Simulation summary

Y2Cu2O2TeSe (P4mm) by r²SCAN => Y–O nearest-neighbor distance 2.25 Å, Cu–Se nearest-neighbor distance 2.49 Å, Cu–Te nearest-neighbor distance 2.66 Å